| Compound | Space group | Method | Shear modulus G [GPa] | Tensile modulus [GPa] | experimental value |
|---|---|---|---|---|---|
| orthorhombic nickel titanium (TiNi) | No. 62 | r2SCAN meta-GGA | 58 | 154 | TiNi (austenite, Pm-3m): Young's modulus 83 GPa (approximate); TiNi (phase not stated): shear modulus 27 GPa (parent (austenite) phase) |